Q: What does rev-vdW-DF2 give for the reaction TiI4* → TiI3* + I* on Al-terminated γ-TiAl(110) precovered with 3.7 CH3CH(CH2)CH3 per nm² (slab cell with a surface area of 1.37 nm²) (remark: this method missed its lab check on clean surfaces' barriers; the surface itself rearranges; an adsorbed state may be short-lived; the layer rearranges into a higher form than its reference, and a lower one may exist; may include a further rebuilding of the surface; DFT didn't follow the whole path)?
A: The activation barrier from the adsorbed reactant is 1.39 eV.

Q: What does rev-vdW-DF2 give for CH2C(CH2)NH* → CH2C(CH2)N* + H* on Hf/N-terminated HfN(100) (remark: this method missed its lab check)?
A: The activation barrier from the adsorbed reactant is 1.51 eV.